Simulation summary

## B2 TiTc(310) surface
r2SCAN results
surface energy γ: 2.8 J/m²

## CuGa3As2Te2 [P-4m2], (114) surface
r2SCAN+rVV10 results
surface energy γ: 0.6 J/m²

## Hf-Ni compound Hf2Ni7 [C2/m], (11-2) surface plane, non-spin-polarized
r2SCAN results
surface energy γ: 2.6 J/m²

## Th2Ag2Zn15 [R-3m], (10-11) surface
r2SCAN results
surface energy γ: 1.3 J/m²

## Ca23ZnSn4O32 (calcium zinc tin oxide) [Cmmm], (110) surface plane
PBEsol results
surface energy γ: 0.7 J/m²

## PbSb2O6-type strontium metaantimonate(2-1-12) surface
r2SCAN results
surface energy γ: 1.1 J/m²

## Nb7Ru6B8 (niobium ruthenium boride) [P6/m], (21-30) surface plane
r2SCAN results
surface energy γ: 3.2 J/m²

## La4Ge3Sb(111) surface [Cmmm]
r2SCAN results
surface energy γ: 0.5 J/m²

## Ca3SnTe4 (calcium tin telluride) [P4/mmm], (210) surface plane
r2SCAN results
surface energy γ: 0.4 J/m²

## W3Re [Fm-3m], (221) surface
PBEsol results
surface energy γ: 3.7 J/m²

## BaNi2P2 (barium nickel phosphide) [I4/mmm], (001) surface plane, non-spin-polarized
r2SCAN results
surface energy γ: 0.8 J/m²

## Ca3In2Ge3O12 garnet(110) surface
r2SCAN results
surface energy γ: 2.2 J/m²

## beta-Mn-type Mo3Al2C(110) surface
r2SCAN+rVV10 results
surface energy γ: 2.5 J/m²

## Sc-Zr-Co compound ScZr2Co [Pnma], (021) surface plane, non-spin-polarized
r2SCAN results
surface energy γ: 1.7 J/m²

## RbPrZnSe3 (rubidium praseodymium zinc selenide) [Cmcm], (011) surface plane
r2SCAN results
surface energy γ: 0.4 J/m²

## Ta-Nb-W compound TaNb4W4 [I4/mmm], (301) surface plane
r2SCAN results
surface energy γ: 2.8 J/m²